Simulation summary

Formula & Case & Functional & Remark & Barrier to migrate 10 Å from its lowest site [eV] \\
\hline
an extra Fe atom in fluorosilicate glass (SiOF) with 7% F & charge +1, mean over cells & PBEsol on r2SCAN geometries & not checked against measurements; the glass is a bond-switching model & 0.51 \\
single interstitial In atom in a-CaMgSi2O6 & defect charge +1, ensemble average over cells & PBEsol on r2SCAN geometries & not checked against measurements; a learned potential made the glass; a lower path may be missing & 2.15 \\
single interstitial Rh atom in a-Ta3N5 & defect charge +1, ensemble average over cells & r2SCAN+rVV10 on r2SCAN geometries & not checked against measurements; a learned potential made the glass & 2.82 \\
single interstitial Co atom in a-Hf2Si2O5N2 & defect charge 0, ensemble average over cells & HSE06 on r2SCAN geometries & not checked against measurements; a learned potential made the glass & 1.88 \\